Calculated properties

Measurements on Si3N4 (P63/m) find a density of 3.198 g/cm³ (β, powder, X-ray density, X-ray diffraction) and a = 7.59, c = 2.9 Å (β). PBE predicts that beta-Si3N4 in No. 176 (P63 starting geometry) has a volumetric mass density of 3.128 g/cm3, an average nearest-neighbour interatomic distance of 1.745 Å, a unit cell dimension a of 7.665 Å, a cell parameter along the c axis of 2.927 Å and a minimum nearest-neighbour distance for Si of 1.743 Å.
PBEsol gives WGeSi2O8 in No. 12 a unit cell dimension a of 8.720 Å, a b lattice parameter of 5.817 Å, a cell parameter along the c axis of 4.358 Å, a volumetric mass density of 6.623 g/cm3, an average nearest-neighbour interatomic distance of 1.825 Å and a lattice parameter β (conventional cell) of 91.52 degrees.